[DFT (r2SCAN)] hexagonal Sc₂NS [P6₃/mmc, hexagonal], spin-orbit: if heavy: electrical resistivity of a square nanowire 8 nm wide at 300 K (r2SCAN, with any SOC correction) = 27.5 micro-ohm cm